DFT results

crystal & space group & system & theory & remark & energy relative to the ferromagnetic start [meV per V atom] \\
\hline
MgV2ZrO6 & R3 & no spin & r2SCAN & - & 844.7 \\
monoclinic V2WO6 & C2 & no spin & HSE06 & doubtful: it includes the strain energy of another functional's geometry & 1211 \\
HfZr2VN4 & C2 & no spin & OFR2 & doubtful: it includes the strain energy of another functional's geometry & 203.5 \\
orthorhombic VCa2O4 & Pbam & no spin & BLYP & doubtful: it includes the strain energy of another functional's geometry & 415.0 \\
trigonal V2WS2Se4 & P3m1 & spins alternating (11-20) planes & SCAN+rVV10 & doubtful: it includes the strain energy of another functional's geometry & 104.4 \\
RbCaVI2Cl4 & C2 & no spin & PBEsol & - & 870.2 \\
VPt2SSe5 & P3m1 & no spin & LDA & doubtful: it includes the strain energy of another functional's geometry & 101.4 \\
trigonal PtSn2VS8 & P-3m1 & no spin & r²SCAN+rVV10 & - & 308.3 \\
trigonal VNbS2Se2 & P-3m1 & no spin & rVV10 & doubtful: the k-mesh, or the interpolation on it, may be too coarse & 33.07 \\
pyrochlore V2Lu2O7 & - & spins alternating (001) planes & vdW-DF & doubtful: it includes the strain energy of another functional's geometry & 33.77 \\
VTeS & P2/m & no spin & HISS & doubtful: it includes the strain energy of another functional's geometry & 856.6 \\
PbVS3 & Cmc21 & no spin & r2SCAN & doubtful: it includes the strain energy of another functional's geometry & 514.8 \\